Calculations on cleavage through a sheet of V on Rh sites in the (111) plane of Rh in Fm-3m (4.0 V per nm² or 1 per 4 primitive cells of the plane, neutral cell, cut between atomic planes 2.19 Å apart) with PBEsol on rescaled r²SCAN geometries (remark: not checked against measurements; may be of another magnetic state) yield a W<sub>sep</sub>(with V) − W<sub>sep</sub>(pure) per V atom for rigid cleavage of 0.57 eV, an ideal cleavage strength (rigid separation, estimated at the opening where the r2SCAN stress peaks) of 39.0 GPa and a relative change in cohesive strength vs. the pure crystal (estimated at the r2SCAN peak-stress separation) of 3.0 %.